r2SCAN+U predicts that CaVTeO6 in P-31c has a density of 4.58 g/cm³ and an energy above competing phases of 9 meV/atom.